DFT results

With PBE, we obtain for the (11-20) surface of Sc3InN4 in R-3m (6.5 Å film) an avg. NN distance rNN of 2.102 angstrom, a slab thickness d between the centres of the outermost atoms of 4.863 angstrom and a shortest interatomic contact of 2.060 angstrom.

With PBEsol, we obtain for a (1 1 0)-oriented ordered Ge0.5Si0.5O2 surface in C2221 (10.0-Å-thick slab) an avg. NN distance rNN of 1.661 angstrom, a slab thickness d between the centres of the outermost atoms of 6.566 angstrom and a shortest interatomic contact of 1.621 angstrom.